GGA-PBE predicts that Hf3Fe4Ge4 (Immm, #71) has a cell parameter a of 3.886 Å, a b of 6.667 Å and a lattice constant c of 12.89 Å.
GFN1-xTB (tight binding) predicts that W3ReS2Se6 (P3m1, #156) (remark: doubtful: it relaxed to a cell whose proportions differ from the given one's by over 8%) has a DOS near E_F (about ±0.4 eV) of 0.282 states/eV per atom, a G_VRH of 27.02 GPa, a VRH-averaged elastic modulus E of 68.20 GPa, a C11 of 125.5 GPa, a C12 of 29.61 GPa and a C13 of 12.35 GPa.